First-principles data

[GGA-PBEsol] Ru₈La₃B₆(011) surface (Fmmm, No. 69): work function = 3.72 eV
[vdW-DF-cx] Gd₂Te₅ (Cmcm, No. 63): mass density = 7.77 g/cm³, decomposition energy (negative if stable) = -4 meV atom⁻¹, N(EF) = 0.22 per eV per atom